Calculated properties

According to r2SCAN, the chromium cobalt ruthenium silicide CrCoRuSi in F-43m has an electrons per atom (filled shells, Cr 3d) of 5.0, a band centre from the Fermi level (filled shells, Cr 3d) of -2.28 eV, an electrons per atom (filled shells, Co 3d) of 7.9, a band centre from the Fermi level (filled shells, Co 3d) of -2.23 eV, an electrons per atom (filled shells, Ru 4d) of 7.5 and a band centre from the Fermi level (filled shells, Ru 4d) of -3.35 eV.